At the r2SCAN level, AlGa6AsSb6 (space group R3m, #160) shows a lattice constant a of 4.301 Å, a lattice constant c of 73.68 Å, a density of 5.280 g/cm³, a mean distance to the nearest neighbour of 2.613 Å, a shortest distance from As to its first shell of neighbours of 2.461 Å and a longest distance from As to its first shell of neighbours of 2.584 Å.

According to r²SCAN+rVV10, Ni2PtPd5Co4 (space group P1, #1) (P1-type order, 35% pairs of dissimilar atoms) has a calculated band gap of 0.00 eV.

According to OFR2, ScHf2Fe9 (space group R-3m) has a net magnetic moment of 1.42 μB/atom.

According to PBEsol, PtIrBaO6 (space group P312, #149) (+0.5% isotropic strain within the (0001) plane) has a density of states within about 0.2 eV of the Fermi level of 0.715 states/eV per atom, a spin polarisation near the Fermi level of 9.56 % and a largest spin moment on one atom of 0.662 μB.

According to PET-OMat-S (machine-learned potential), Al2CrV3C2 (space group P3m1, #156) (remark: without LO-TO splitting) has a highest zone-center phonon frequency of 685 cm-1.

At the PET-OMat-S (machine-learned potential) level, Cu2Cr4CN (space group Pmm2, #25) (ε_[001] = +0.75%, uniaxial) shows an energy relative to the unstrained cell of 0.319 meV/atom and a uniaxial stress, positive in tension of 1.312 GPa.

At the HSE06 level, NiTa4 (space group I4/m, #87) (cell parameters taken from Ta4Pd) shows a density of states within about 0.2 eV of the Fermi level of 0.837 states/eV per atom.

According to HSE06@PBE, Mo2MgCaN6 (space group P1, #1) (+1% isotropic strain within the (010) plane) has a calculated band gap of 1.15 eV.

At the HSE06 level, Ti3C2As (space group P63/mmc, #194) shows a volume of 12.0 Å³/atom.

According to LDA, Cd3SeTe2 (space group I-4m2, #119) has a formation energy of -0.29 eV/atom.

According to PET-OMAD-S (machine-learned potential), Sc8Si2N2Se3S (space group C2/m, #12) (remark: without LO-TO splitting) has a highest zone-center phonon frequency of 442 cm-1.

According to PBEsol, PdBa4 (space group Fdd2, #43) has a density of states within about 0.2 eV of the Fermi level of 0.874 states/eV per atom.